1. reaction HfHCp(NH)Cl* → HfHCp(NH)* + Cl* on Hf/N-terminated HfN(100): RPBE//rev-vdW-DF2 transition-state energy relative to the adsorbed reactant 0.37 eV
2. bixbyite In2O3, V_{In}–N_{O}, charge +1, spin 1/2, on the In site with 6 O at a mean 2.19 Å, about C1 symmetry, nucleus: In with 5 O at 2.09 to 2.24 Å, 3.45 Å from the atom with the most spin: PBEsol on HSE06 geometries (remark: this charge is never the stable one) ¹¹⁵In nuclear quadrupole coupling constant -144 MHz, atomic spin population (Voronoi partitioning) 0.004 electrons
3. InP (space group F-43m), Si on In's site at the In core of the perfect 60° dislocation, Burgers vector 1/2⟨110⟩, line along ⟨110⟩, glide plane (111), core structure: glide set, with a 5/7 ring and a single period, one defect per 16.7 Å of line: r²SCAN distance between Si and its closest neighboring atom at the core, charge +1 2.26 Å, Loewdin partial charge of the silicon atom at the dislocation core, for overall defect charge +1 0.49 e, distance of the lowest-energy site from the dislocation core centre, charge state +1 4.7 Å, Voronoi excess volume, before segregation, of its most favourable core site at charge +1 -5.2 %
4. amorphous Ga-Zn-O with Ga:Zn = 1:2, 16 O atoms (those within 4 Å of the defect) at an O vacancy holding two H (charge 0; as two H on metals; the missing O was bonded to 2 Ga and 1 Zn; nearest metals Zn at 1.7 Å, Ga at 2.3 Å, Ga at 2.3 Å, Zn at 3.4 Å and Ga at 3.4 Å): r²SCAN (remark: not checked against measurements; a learned potential made the glass) site-averaged initial-state O 1s CLBE shift relative to the same sites without the defect 0.07 eV
5. NH2/H-terminated AlN(10-10) (one NH2 per surface Al, one H per surface N), reaction N-AlMe2* + H → N-AlMe(CH2)* + H2 (hydrogen abstraction by a radical; following N-H* + AlMe3 → N-AlMe2* + CH4; the grafted Al is bonded to one N and one NH2 of the surface), in-plane supercell area of 0.93 nm²: transition-state theory on rev-vdW-DF2//r²SCAN+rVV10 (remark: not checked against measurements) base-10 log of the elementary-step rate constant, in s⁻¹, from the adsorbed initial state at 100 °C 10.7, base-10 log of the elementary-step rate constant, in s⁻¹, from the adsorbed initial state at 200 °C 11.3, base-10 log of the elementary-step rate constant, in s⁻¹, from the adsorbed initial state at 300 °C 11.6, base-10 log of the elementary-step rate constant, in s⁻¹, from the adsorbed initial state at 400 °C 11.9
6. hydroxylated α-Al2O3(0001) (15.3 bridging OH/nm²), band of the bend of OH bonded to two Al and Hf (mixed with the bend of OH bonded to two Al; the lower in wavenumber of 2 such; 2 modes per cell) at the reacting site before the step O-H* + (O)2HfCl2* → (O)3HfCl* + HCl (earlier: HfCl4 binds at O-H and loses Cl as HCl, then the grafted group loses Cl as HCl to another O-H), in-plane cell area of 1.4 nm²: r²SCAN+rVV10 (remark: such values missed their lab check in r2SCAN+rVV10) intensity-weighted harmonic frequency ΣI_iω_i/ΣI_i 749 1/cm
7. a free-standing (-101) film of 8 cation layers cut from monoclinic (P21/c) HfO2, with 3 H2O taken up on each face per 35 Å² cell: r²SCAN+rVV10 (remark: not checked against measurements) mean bond length of surface oxygen with 3 cation neighbours 2.08 Å, average Bader charge of surface O_3c -1.29 e, ⟨M–OH⟩ bond length for surface OH on 1 metal center 2.09 Å, average Bader charge of surface OH bonded to 1 cation -0.68 e, ⟨M–OH⟩ bond length for surface OH shared by 2 metal centers 2.12 Å, avg. OH Bader charge (at the surface, bound to 2 cations) -0.67 e
8. an O vacancy holding one H in amorphous In-Hf-Zn oxide (In:Hf:Zn = 3:1:2), mean over sites: DD-PBE0 + transition-state theory with r²SCAN prefactors (remark: a learned potential made the glass; not checked against measurements) log10 of the hop rate (s⁻¹) for the lowest-barrier jump of metal-bound H to form a hydroxyl, charge state +1, 100 °C -4.2, log10 of the hop rate (s⁻¹) for the lowest-barrier jump of metal-bound H to form a hydroxyl, charge state +1, 250 °C 0.8, log10 of the hop rate (s⁻¹) for the lowest-barrier jump of metal-bound H to form a hydroxyl, charge state +1, 400 °C 3.6
9. free-standing (100) slab of polar orthorhombic (Pca21) ZrO2 with 6 cation layers, c-axis polarization, clean 1×2 cell, 1 substitutional Al on Zr and 1 substitutional F on O per 51 Å² cell, dopants in the second layer of cations: LDA on r²SCAN+rVV10 geometries (remark: not checked against measurements) incorporation energy per incorporated Al, from α-Al2O3 plus HF, with m-ZrO2 and H2O as by-products -0.805 eV per Al, ΔE_vac(doped) − ΔE_vac(undoped) with ΔE_vac taken as dopant-side face minus far face 0.30 eV
10. sphalerite-type GaN with Sr and Si occupying 4.17% and 4.17% of the cation sublattice, respectively, 0 GPa, Ga44Sr2Si2N48 quasirandom supercell, single configuration: HSE06 on r²SCAN+rVV10 geometries (remark: this method missed its lab check) calculated band gap (counting any defect levels) 2.30 eV
11. Ru2Al3 (space group I4/mmm), dissolved In, rich limits from the elemental reference phases or the onset of spontaneous vacancy formation, neglecting secondary compound phases: RPBE on r²SCAN geometries (remark: the same calculation in r2SCAN missed its lab check; this route is in doubt) activation energy for Ru-vacancy-mediated diffusion at equilibrium under Ru-rich conditions, referenced to the most stable site 7.04 eV, Q (V_Al mechanism, equilibrium, Ru-rich, from the most stable site) 2.81 eV, Q (V_Ru mechanism, equilibrium, Al-rich, from the most stable site) 3.40 eV, activation energy for Al-vacancy-mediated diffusion at equilibrium under Al-rich conditions, referenced to the most stable site 4.78 eV
12. clean Rh(111) surface, surface Rh atom (bonded to 9 Rh, and to Cl and Ta of the adsorbate; 0.1 Å above the adsorbate-free surface's top heavy atom; one of 2 alike) beside the adsorbed product of the step TaCl5 → TaCl4* + Cl*, areal coverage of 1.01 per square nanometer: r²SCAN+rVV10 (remark: the product may have lower forms) smallest bonded Rh–Rh distance 2.65 Å, max. Rh-Rh bond distance 2.78 Å, Rh(surface)-Cl(adsorbate) bond distance 2.44 Å, Rh(surface)-Ta(adsorbate) bond distance 2.77 Å
13. fluorinated m-HfO2(-111) with 18.3 F/nm², reaction Hf* + 4 F* + 3 SiBr4(g) → Hf vacancy + HfFBr3(g) + 3 SiFBr3(g) at a top Hf atom (originally bonded to 6 F; already out on the surface, 6.3 Å from its lattice site), reconstructed surface, 1.31 nm² cell: ωB97M-V//r²SCAN+rVV10 (remark: r2SCAN+rVV10 missed its lab check on which materials etch; the surface has many rebuilt forms, and lower ones may exist; the surface is metastable, as it has a lower form) energy change of the overall reaction per etched atom 1.55 eV
14. fourth transition state in the aqueous oxidation of the Ge-Si bond of Ge(OH)3-SiH3 (a cluster model of SiGe) by H2O2 with F⁻, 3 further explicit waters, etchant at 1 mol/L, its parts already together, multistep oxidation; at this point: Si-F breaks: ωB97M-V/SMD//B3LYP-D4 IAO charge on the central Ge atom 0.85 e, q_IAO(leaving Si) 1.01 e
15. tetragonal SrTiO3, Os_{Ti}, charge +2, spin 1, about C1 symmetry, nucleus: O with 1 Os at 1.87 Å, 1 Ti at 2.15 Å and 2 Sr at 2.72 to 2.73 Å, 1.87 Å from the atom with the most spin, mean of 2 alike: HSE06 (remark: some of the distortion may be the host's own) smallest-magnitude principal value of the ¹⁷O hyperfine tensor 4.85 MHz, ¹⁷O HFC principal value Aii (second largest in magnitude) 8.06 MHz, principal component of A(¹⁷O) with the largest absolute value -22.4 MHz, core-polarization contribution to the ¹⁷O isotropic hyperfine coupling constant 6.07 MHz
16. diffusion of the interstitial C in bulk tetragonal MoSi2: PBEsol (remark: the same calculation in r2SCAN missed its lab check) diffusion barrier 0.40 eV
17. Pd (space group Fm-3m), Ar migration by the interstitial mechanism, at rest Ar takes a site of Pd and pushes that atom out, at the highest saddle for diffusion in three dimensions, Ar next to 6 Pd, host Pd displaced off the lattice sites: r²SCAN (remark: run without spin, though r2SCAN would give the crystal moments) QTAIM atomic charge q(Ar) -0.07 e, QTAIM atomic basin volume of Ar 12.9 Å^3
18. amorphous Ga-Zn-O with Ga:Zn = 5:1, O atom (bonded to 3 Ga at 1.88 to 1.91 Å), no defects, quench #5: LAK on r²SCAN geometries (remark: such values missed their lab check; a learned potential made the glass) ¹⁷O quadrupole coupling C_Q (eQV_zz/h) 5.60 MHz
19. α-cristobalite SiO2(101) with a single-silanol surface concentration of 4.9 × 10¹⁴ cm⁻², reaction O-SiH3* + HCOOH → O-SiH2(O2CH)* + H2 (co-reactant's ligand exchange; following O-H* + SiH3(NiPr2) → O-SiH3* + HNiPr2; the grafted Si is bonded to one O of the surface), in-plane supercell area of 1.63 nm²: r²SCAN+rVV10 (remark: charges from the smooth valence density) Bader partial charge q of the Si reaction center in the transition state 2.89 e
20. amorphous In-Zn oxide (In:Zn = 1:3), In atom (neighbours O at 2.07, 2.09, 2.18 and 2.21 Å; nearest metal Zn at 2.99 Å; 2.61 Å from the defect) at an O vacancy holding one H (charge 0; as H on metal; the missing O was bonded to 2 In and 2 Zn; nearest metals In at 2.0 Å, Zn at 2.1 Å, Zn at 2.3 Å, In at 2.6 Å and Zn at 2.7 Å): HSE06 on r²SCAN geometries (remark: not checked against measurements; a learned potential made the glass; it may ionize in a larger cell; this method's Ga and In couplings were 30 to 70% too small in two measured radicals; the isotropic part lacks core polarization; this form is never the stable one in HSE06) ¹¹⁵In isotropic hyperfine coupling constant 1223 MHz, weakest principal hyperfine coupling to the indium-115 nucleus 1173 MHz, principal ¹¹⁵In hyperfine coupling constant of intermediate magnitude 1175 MHz, largest-magnitude eigenvalue of the In-115 hyperfine matrix 1320 MHz
21. rutile SnO2, Ga_{Sn}–Ga_{Sn}, charge -1, spin 1/2, about Cs symmetry, nucleus: Ga with 6 O at 1.92 to 2.17 Å, part of the defect, 2.17 Å from the atom with the most spin: HSE06 (remark: the isotropic part lacks core polarization) gallium-69 contact hyperfine constant -32.1 MHz, anisotropic part (A∥ − a_iso)/2 of the ⁶⁹Ga hyperfine interaction -0.24 MHz
22. SiH3(NiPr2) adsorbed on bare β-Si3N4(0001), coverage 0.67 per nm², reacted: split into SiC6H14N (on N and Si), H (on Si) and 2 × H (on N), 1 Si-H and 2 C-H bonds opened: HSE06-D3//r²SCAN+rVV10 (remark: not checked against measurements; the surface is metastable, as it has a lower form; other products may be lower) ΔE_ads, reactive, from the gas phase (exothermic < 0) -7.95 eV
23. wurtzite GaN (space group P63mc), F_{i}–In_{Ga}, charge 0, spin 1/2, about C1 symmetry, nucleus: Ga with 4 N at 1.91 to 1.94 Å, 1.91 Å from the atom with the most spin: r²SCAN on HSE06 geometries (remark: this charge is never the stable one; the isotropic part lacks core polarization; in a test radical the isotropic part was over 25% off the all-electron value) gallium-69 contact hyperfine constant -102 MHz, anisotropic part (A∥ − a_iso)/2 of the ⁶⁹Ga hyperfine interaction 4.26 MHz
24. reaction of F⁻(aq) with the low-k SiOCH model cluster Si(CH3)2(OH)-OSi(OH)3 that breaks the Si–O bond, microsolvated by 3 extra waters, 1 mol/L etchant, associative route: r²SCAN-D4/SMD//B3LYP-D4 (remark: this method missed its lab check; no saddle was found, so a constrained structure stands in for it; in ωB97M-V/SMD it lies below a neighboring minimum, so is no barrier from that side) first transition-state free energy referenced to the reactants at infinite separation (silicon–fluorine bond formation, 25 °C) 45.8 kJ mol⁻¹